DFT results

CsGeSbS<sub>4</sub> in #4; r2SCAN+rVV10; formation energy -0.73 eV per atom
Ba<sub>3</sub>SnS in #161; r²SCAN; formation energy -1.36 eV per atom
MgAl<sub>2</sub>SnP<sub>4</sub> in #82; r²SCAN; formation energy -0.57 eV per atom
MoRe<sub>2</sub>B<sub>6</sub> in #63; r²SCAN; formation energy -0.43 eV per atom
La<sub>5</sub>GaTi<sub>4</sub>O<sub>17</sub> in #58; r²SCAN; formation energy -3.50 eV per atom
TlBi in #11; r2SCAN+rVV10; formation energy 0.00 eV per atom
2H-MoSe2 in P63/mmc; r2SCAN+rVV10; formation energy -0.75 eV per atom; vs experiment: formation enthalpy -234.4 kJ/mol (298 K, fluorine combustion calorimetry)
LaY<sub>3</sub>Rh<sub>3</sub>PtSbTe<sub>3</sub> in #160; r2SCAN+rVV10; formation energy -1.26 eV per atom
Nd3Sc2Ge3 in P63/mcm; GGA-PBEsol; formation energy -0.77 eV per atom
Mn3GaO6 in Ia-3; r²SCAN; formation energy -2.08 eV per atom
AlVO<sub>2</sub>(OH)<sub>2</sub> in #12; r2SCAN+rVV10; formation energy -2.30 eV per atom
Sr<sub>2</sub>Al<sub>2</sub>TaNbO<sub>10</sub> in #13; r²SCAN; formation energy -3.27 eV per atom
Ba<sub>2</sub>AgInP<sub>2</sub>H<sub>2</sub> in #53; r²SCAN; formation energy -0.69 eV per atom
YTc<sub>2</sub> in #58; r²SCAN; formation energy -0.15 eV per atom
MgCuSn in P-6m2; r2SCAN+rVV10; formation energy -0.09 eV per atom
ZnGa<sub>3</sub> in #136; r²SCAN; formation energy 0.20 eV per atom
RbLi2I2Br in Imm2; r2SCAN+rVV10; formation energy -1.58 eV per atom
Mg<sub>3</sub>NiO<sub>4</sub> in #139; r2SCAN+U+rVV10; formation energy -2.61 eV per atom
LiTiRhSi in #216; r²SCAN; formation energy -0.84 eV per atom
Li3Pt4Al in Im-3m; r²SCAN; formation energy -0.79 eV per atom
Np2Fe3Co in P63/mmc; r²SCAN; formation energy -0.01 eV per atom
wurtzite InAs; r2SCAN+rVV10; formation energy -0.35 eV per atom; vs experiment: InAs (zincblende, F-43m): formation enthalpy -57.7 kJ/mol (300 K)
CaCu<sub>4</sub>P<sub>2</sub> in #65; r²SCAN; formation energy -0.46 eV per atom
WSi<sub>2</sub> in #180, ISPIN = 1; r²SCAN; formation energy -0.29 eV per atom; vs experiment: WSi2 (MoSi2-type, C11b, I4/mmm): formation enthalpy -92 kJ/mol (298 K)